Relaxed structures from a DFT study of the aqueous cleavage of the P-O bond of [PH(O)(OH)-OPH(O)2]⁻ by water; 3 further explicit waters

They can include metastable forms and fragments. Learned potentials proposed many of the starting structures.

The reactants' complex (11 H, 9 O and 2 P atoms, charge -1, singlet), relaxed in B3LYP-D4 in a continuum of water:
22
pbc="F F F"
O 0.261 -2.899 -0.039
P -0.538 -2.979 -1.304
O -0.426 -4.176 -2.186
O -0.119 -1.685 -2.264
P 0.148 -0.15 -1.964
O 1.507 0.147 -1.44
O -1.04 0.261 -1.038
O 0.956 2.894 1.593
O -0.176 -1.273 2.072
O 1.9 0.388 1.295
O -1.116 2.595 -0.076
H -1.878 -2.672 -1.044
H -0.062 0.416 -3.219
H -1.046 1.222 -0.632
H 1.341 1.975 1.551
H 0.711 3.026 2.521
H -0.092 -1.877 1.29
H -0.999 -0.785 1.921
H 1.819 0.29 0.319
H 1.179 -0.189 1.645
H -1.945 2.73 0.409
H -0.385 2.74 0.589
